formula, space group, case, functional, surface energy [J/m²]
Sc5Se4, "I4/m, #87", (110)-oriented surface, r²SCAN, 0.5